Compound & Case & Functional & Remark & E$_f$(ε) − E$_f$(0) for charge state q = -1 with E$_F$ at the VBM, biaxial strain ε = -2% in the (001) plane, most favorable orientation [meV] \\
\hline
3C-GaP & (Si$_{\mathrm{Ga}}$ + V$_{\mathrm{Ga}}$) complex, ground-state configuration in each charge state & HSE06 hybrid DFT & it may have changed its form; not checked against measurements & -414 \\